[r2SCAN] ZrFe4Au (space group F-43m): plasma energy ħω_p = 3.04 eV, root mean square (RMS) electron velocity on the Fermi surface = 3.77 ×10⁵ m/s, ρ·λ = 24.3 ×10⁻¹⁶ Ω m², charge-current spin polarization Pj = 71 %
[r2SCAN] Y2FeCoAl4 (space group Amm2): plasma energy ħω_p = 2.72 eV, root mean square (RMS) electron velocity on the Fermi surface = 2.72 ×10⁵ m/s, ρ·λ = 19.2 ×10⁻¹⁶ Ω m², lowest plasma frequency ωp = 1.90 eV, largest principal plasma frequency = 3.38 eV, best-axis ρλ = 12.4 ×10⁻¹⁶ Ω m²